With RPBE//rev-vdW-DF2, we obtain for the reaction HI* → H* + I* on Ru(0001) precovered with 2.9 tmm per nm² (1.02 nm² cell, tmm: trimethylenemethane) an activation energy from the adsorbed reactant of 1.16 eV and an Ea,rev (from separately adsorbed products) of 2.33 eV.
With r²SCAN+rVV10//rev-vdW-DF2, we obtain for Ni(CO)4* ⟶ Ni(CO)3* + CO* on Ni/Si-terminated NiSi(111) with a prior CO areal density of 6.9 per nm² (1.16 nm² cell) (remark: the same calculation in rev-vdW-DF2 missed its lab check on clean surfaces' barriers; the surface itself rearranges; the layer rearranges into a higher form than its reference, and a lower one may exist) an activation energy from the adsorbed reactant of 0.22 eV and a transition-state level on the energy profile, with the gas-phase reactant as zero of -0.30 eV.
Calculations on HfNI2* → HfNI* + I* on Hf/N-terminated HfN(100) with optB88-vdW//rev-vdW-DF2 (remark: the same calculation in rev-vdW-DF2 missed its lab check) yield an activation energy from the adsorbed reactant of 0.66 eV.
Calculations on the reaction Al(CH3)(Cp)* → Al(Cp)* + CH3* on Al-terminated NiAl(100) with RPBE//rev-vdW-DF2 (remark: an adsorbate's ring lies on the surface, and has nearly left its metal; the saddle is mainly another motion than the bond's breaking) yield an activation energy from the adsorbed reactant of 0.85 eV.